Task: estimate the RPBE result for diffusion of C along the coincidence interface between Rh(111) and Ti-terminated TiN(111) (matched at 16:13 surface cells, rotated by 13.9°, TiN strained by -0.4% and -0.4%) (remark: the same calculation in r2SCAN missed its lab check; an idealized interface).
Answer: energy of C in the interstitial position above its ground-state configuration there 0.00 eV